Calculated properties

* La5W2O12 (C2/m): r²SCAN+U magnetic moment 0.00 μB per atom
* LuAuO2 (R-3m): r2SCAN meta-GGA magnetic moment 0.00 μB per atom
* protactinium monocarbide (I41md): r2SCAN meta-GGA magnetic moment 0.00 μB per atom
* CuBeSi3As5 (P1): r2SCAN meta-GGA magnetic moment 0.00 μB per atom
* SrCaSnSi2 (Pnma): r2SCAN meta-GGA magnetic moment 0.00 μB per atom
* Nb2VC2 (C2/m): r2SCAN meta-GGA magnetic moment 0.00 μB per atom
* V3PtN (Pm-3m): r2SCAN meta-GGA magnetic moment 0.00 μB per atom
* NiGaO2 (P21/m): r2SCAN meta-GGA magnetic moment 0.00 μB per atom
* Cu9Cd3SnSb3S13 (P1): HSE06 hybrid DFT magnetic moment 0.00 μB per atom
* ScCo4Cd (F-43m): r2SCAN meta-GGA magnetic moment 1.00 μB per atom
* Cs2Hf(O2)F4 (C2): r²SCAN+rVV10 magnetic moment 0.00 μB per atom
* Pt4Hf3S14 (P-3): r²SCAN+rVV10 magnetic moment 0.00 μB per atom